Simulation summary

compound	symmetry	system	functional	remark	result
LaAl2C2	P-3m1	-	rMS-RPBEl	-	energy of formation -0.3 eV/atom
NbCo₃Al₂	#123	-	HSEsol	-	elastic constant C33 388.6 GPa; elastic constant C44 148.9 GPa; Poisson's ratio (Hill average) 0.254; longitudinal speed of sound in a polycrystal 7.266 km/s; transverse speed of sound in a polycrystal 4.173 km/s; elastic Debye temperature 608.1 K
Na₂AuPO₄	#121	on the lattice of Na2AgPO4	DFT-r2SCAN	-	lowest optical phonon at the zone centre (negative if imaginary) -86.23 cm⁻¹; mean electronic relative permittivity 3.400; long-wavelength refractive index (mean over directions) 1.844
Rh₃NiGa₂	#164	+0.75% shear strain between [0001] and [11-20]	DFT-PBEsol	doubtful: two programs disagree under PBEsol	spin polarisation near the Fermi level -21.72 %